DFT results

Task: estimate the DFT (r2SCAN) result for rhombohedral ordered Zn0.5Cd0.5SnO3 (space group R3) (remark: doubtful: it includes the strain energy of another functional's geometry).
Answer: alloy formation enthalpy from the R-3 parent compounds CdSnO3 and ZnSnO3 9.918 meV/atom